orthorhombic Mo₅RuPtAl in Pmm2, neutral platinum antisite on the molybdenum site (site 3 of 3), 32 atoms per supercell
functional: HSE06
density of states N(E) averaged over approximately EF ± 0.4 eV: 0.546 states/eV per atom